DFT results

GGA-PBEsol predicts that WTi (Cmmm, #65) (+3% strain along [010], no Poisson relaxation) has an average nearest-neighbor distance ⟨dNN⟩ of 2.713 Å, a d_min(Ti–first shell) of 2.713 Å and a d_max from Ti to its first coordination shell of 2.800 Å.
GGA-PBE gives PtFe7 (Cmmm, #65) (lattice fixed to that of Fe7Co) an average nearest-neighbor distance ⟨dNN⟩ of 2.409 Å and a ⟨dNN⟩ (Pt site, 8-fold coordination) of 2.536 Å.
rev-vdW-DF2 predicts that GeMoS2Se2 (Cm) (on the lattice of SnMoS2Se2) has an average nearest-neighbor distance ⟨dNN⟩ of 2.484 Å and a ⟨dNN⟩ (Ge site, 6-fold coordination) of 2.737 Å.
GGA-PBEsol gives ordered Mg0.5Cd0.5Al2O4 (F-43m, #216) (lattice fixed to that of MgZnAl4O8) an average nearest-neighbor distance ⟨dNN⟩ of 1.908 Å and a ⟨dNN⟩ (Cd site, 4-fold coordination) of 2.031 Å.
rev-vdW-DF2 gives PbGeCSe (P3m1, #156) (lattice fixed to that of PbSnCSe) an average nearest-neighbor distance ⟨dNN⟩ of 2.473 Å and a ⟨dNN⟩ (Ge site, 3-fold coordination) of 2.156 Å.
GGA-PBE gives Mo2VSi6 (Fmmm, #69) ((100) biaxial strain, ε∥ = +3%, ε⊥ = 0) an average nearest-neighbor distance ⟨dNN⟩ of 2.622 Å, a d_min(V–first shell) of 2.624 Å and a d_max from V to its first coordination shell of 2.714 Å.
PBE+D3(BJ) gives PtTiS2Se2 (C2/m, #12) (lattice fixed to that of SnPtS2Se2) an average nearest-neighbor distance ⟨dNN⟩ of 2.481 Å and a ⟨dNN⟩ (Ti site, 6-fold coordination) of 2.531 Å.
GGA-PBEsol gives ordered PbS0.6Te0.4 (R-3m, #166) ((0001) biaxial strain, ε∥ = +1.6%, ε⊥ = 0) an average nearest-neighbor distance ⟨dNN⟩ of 3.048 Å, a d_min(Te–first shell) of 3.220 Å and a d_max from Te to its first coordination shell of 3.223 Å.
GGA-PBE predicts that CsSe2O6 (R-3m, #166) (lattice fixed to that of CsTe2O6) has an average nearest-neighbor distance ⟨dNN⟩ of 2.094 Å and a ⟨dNN⟩ (Se site, 6-fold coordination) of 2.005 Å.
rev-vdW-DF2 gives CdI2-type FeBr2 (P-3m1, #164) (+1% strain along [11-20], no Poisson relaxation) an average nearest-neighbor distance ⟨dNN⟩ of 2.600 Å, a d_min(Br–first shell) of 2.600 Å and a d_max from Br to its first coordination shell of 2.610 Å.
GGA-PBEsol gives Al3AsSb2 (P3m1, #156) (under +3% shear between [0001] and [1-100]) an average nearest-neighbor distance ⟨dNN⟩ of 2.558 Å, a d_min(As–first shell) of 2.468 Å and a d_max from As to its first coordination shell of 2.560 Å.
GGA-PBEsol gives ZrSi3O8 (P3m1, #156) (lattice fixed to that of TiSi3O8) an average nearest-neighbor distance ⟨dNN⟩ of 1.609 Å and a ⟨dNN⟩ (Zr site, 4-fold coordination) of 1.877 Å.
GGA-PBE gives Ta3Ti2WN6 (P3) (+2.4% biaxial strain in the (0001) plane, other dimensions held) an average nearest-neighbor distance ⟨dNN⟩ of 2.084 Å, a d_min(Ta–first shell) of 2.175 Å and a d_max from Ta to its first coordination shell of 2.201 Å.
GGA-PBEsol predicts that low quartz (SiO2) ((0001) biaxial strain, ε∥ = +2.4%, ε⊥ = 0) has an average nearest-neighbor distance ⟨dNN⟩ of 1.622 Å, a d_min(Si–first shell) of 1.622 Å and a d_max from Si to its first coordination shell of 1.624 Å.
GGA-PBE gives Pb6SSe2Te3 (C2) (+2.4% biaxial strain in the (100) plane, other dimensions held) an average nearest-neighbor distance ⟨dNN⟩ of 3.017 Å, a d_min(Pb–first shell) of 2.841 Å and a d_max from Pb to its first coordination shell of 3.625 Å.
GGA-PBEsol gives AgLiSe (P4/nmm, #129) (lattice fixed to that of LiAgS) an average nearest-neighbor distance ⟨dNN⟩ of 2.514 Å and a ⟨dNN⟩ (Se site, 9-fold coordination) of 2.613 Å.
GGA-PBE gives PdPtSi (P3m1, #156) (under +1.5% shear between [1-100] and [0001]) an average nearest-neighbor distance ⟨dNN⟩ of 2.441 Å, a d_min(Pt–first shell) of 2.416 Å and a d_max from Pt to its first coordination shell of 2.496 Å.
GGA-PBEsol gives a two-dimensional crystal of CdSnSSe (-0.8% in-plane biaxial strain) an average nearest-neighbor distance ⟨dNN⟩ of 2.562 Å, a thickness d from the bottommost to the topmost atom of 2.728 Å, a d_min(Cd–first shell) of 2.496 Å and a d_max from Cd to its first coordination shell of 2.598 Å.
GGA-PBE gives ordered In0.5Ga0.5AlO3 (R3, #146) (+3% strain along [11-20], no Poisson relaxation) an average nearest-neighbor distance ⟨dNN⟩ of 1.941 Å, a d_min(Ga–first shell) of 1.984 Å and a d_max from Ga to its first coordination shell of 2.127 Å.
GGA-PBE gives SnMnSe3 (R3, #146) (+2% strain along [0001], no Poisson relaxation) an average nearest-neighbor distance ⟨dNN⟩ of 2.595 Å, a d_min(Sn–first shell) of 2.811 Å and a d_max from Sn to its first coordination shell of 2.871 Å.
GGA-PBE gives ordered Hg0.25Cd0.75S0.75Se0.25 (P3m1, #156) (lattice fixed to that of HgZn3S3Se) an average nearest-neighbor distance ⟨dNN⟩ of 2.432 Å and a ⟨dNN⟩ (Cd site, 4-fold coordination) of 2.450 Å.
rev-vdW-DF2 gives MgPbSe2 (P3m1, #156) (lattice fixed to that of PbCdSe2) an average nearest-neighbor distance ⟨dNN⟩ of 2.739 Å and an average Mg-site bond length (first coordination sphere) of 2.776 Å.
r²SCAN predicts that a two-dimensional crystal of ordered Hf0.8Ti0.2Se2 (+1% in-plane biaxial strain) has an average nearest-neighbor distance ⟨dNN⟩ of 2.642 Å, a thickness d from the bottommost to the topmost atom of 3.117 Å, a d_min(Hf–first shell) of 2.649 Å and a d_max from Hf to its first coordination shell of 2.688 Å.
GGA-PBE gives NiPdSi2 (Pmn21) (on the lattice of PtPdSi2) an average nearest-neighbor distance ⟨dNN⟩ of 2.420 Å and a ⟨dNN⟩ (Ni site, 10-fold coordination) of 2.684 Å.
GGA-PBEsol gives orthorhombic VCrO4 (Cmcm, #63) ((010) biaxial strain, ε∥ = +2.4%, ε⊥ = 0) (remark: not the ground state) an average nearest-neighbor distance ⟨dNN⟩ of 1.759 Å, a d_min(O–first shell) of 1.665 Å and a d_max from O to its first coordination shell of 2.019 Å.
GGA-PBEsol gives ordered Ti0.5Hf0.5GeSi (C2, #5) (lattice fixed to that of TiTaGe2Si2) an average nearest-neighbor distance ⟨dNN⟩ of 2.577 Å and a ⟨dNN⟩ (Hf site, 14-fold coordination) of 2.878 Å.
GGA-PBE gives TiLaLiO4 (P4/nmm, #129) ((001) biaxial strain, ε∥ = -2.25%, ε⊥ = 0) an average nearest-neighbor distance ⟨dNN⟩ of 2.017 Å, a d_min(La–first shell) of 2.375 Å and a d_max from La to its first coordination shell of 2.655 Å.
GGA-PBE gives NiCo2Fe3 (Cmmm, #65) ((010) biaxial strain, ε∥ = +1.5%, ε⊥ = 0) an average nearest-neighbor distance ⟨dNN⟩ of 2.475 Å, a d_min(Co–first shell) of 2.460 Å and a d_max from Co to its first coordination shell of 3.050 Å.
GGA-PBE gives a two-dimensional crystal of BiSbI6 (ε = +2% along the shortest lattice translation, zero transverse strain) an average nearest-neighbor distance ⟨dNN⟩ of 3.072 Å, a thickness d from the bottommost to the topmost atom of 3.600 Å, a d_min(I–first shell) of 3.062 Å and a d_max from I to its first coordination shell of 3.126 Å.
r²SCAN gives VWRu2O8 (Cmmm, #65) (lattice fixed to that of Hf2WVO8) an average nearest-neighbor distance ⟨dNN⟩ of 1.991 Å and a ⟨dNN⟩ (Ru site, 6-fold coordination) of 2.068 Å.
GGA-PBEsol gives a two-dimensional crystal of GeSe2 an average nearest-neighbor distance ⟨dNN⟩ of 2.552 Å, a thickness d from the bottommost to the topmost atom of 3.022 Å, an a-axis lattice constant of 3.562 Å and a ⟨dNN⟩ (Ge site, 6-fold coordination) of 2.552 Å.
GGA-PBEsol gives ordered HfSnS3.5Se0.5 (Cm, #8) ((001) biaxial strain, ε∥ = +2%, ε⊥ = 0) an average nearest-neighbor distance ⟨dNN⟩ of 2.550 Å, a d_min(Se–first shell) of 2.675 Å and a d_max from Se to its first coordination shell of 2.723 Å.